formula  symmetry  case  method  result
SnBaS  P4/nmm, tetragonal  (112) facet  r2SCAN+rVV10  surface energy 0.07 J/m2
Mo2As  P4/nmm  -  r²SCAN  largest atomic moment 0.58 μB; magnetisation 0.00 T; size of the spin polarisation at Fermi level 0.00 %; lead of parallel spins over the best other order -21 meV per magnetic atom
V5TiSi2  P-4m2, tetragonal  -  r²SCAN  density 5.63 g/cm³; energy above competing phases 63 meV/atom; cohesive energy 5.14 eV/atom; states at Fermi level 1.23 per eV per atom
TlRbCsAsTe3  P213, cubic  (210) facet  r2SCAN+rVV10  surface energy 0.28 J/m2
Ni2Fe  P4/mmm, tetragonal  -  r²SCAN  volume 10.9 Å³/atom
Mg2LaLi  Cmcm, orthorhombic  (130) facet  r²SCAN  surface energy 0.77 J/m2
defect chalcopyrite manganese gallium sulfide  -  -  r²SCAN  shear modulus 24 GPa; Young's modulus 62 GPa
TiGeO4  P2/c  -  r²SCAN  electronic permittivity 5.50; lowest optical vibration at Γ 166 cm⁻¹; highest vibration at Γ, with the longitudinal shift 816 cm⁻¹; lowest polar vibration 228 cm⁻¹; static birefringence 1.31
BiNaRb2F6  P21/c, monoclinic  -  HSE  computed band gap 6.45 eV
ZrTeSe2  Pmn21, orthorhombic  -  HSE  computed band gap 0.79 eV
Re2Pb2O9  P-1, triclinic  -  r²SCAN  shear modulus 8 GPa; Young's modulus 20 GPa
Nb2Li6O7  P-1, triclinic  -  HSE  computed band gap 1.24 eV
Al9Sc2Y  P63/mmc, hexagonal  -  phonons alone in r2SCAN, at 300 K  mean free path of electrons at 300 K in r2SCAN, with any correction for spin-orbit coupling 11.0 nm; phonon-limited resistivity at 300 K 19.29 μΩ cm
Y3Ge6N11  P4bm  -  r2SCANh  net moment 0.00 μB/atom
mullite-type Mn2GdO5  -  -  r²SCAN  bulk modulus 177 GPa
Hf3Sc4O12  P-1, triclinic  -  HSE  computed least direct gap 6.09 eV; computed band gap with spin-orbit coupling 6.01 eV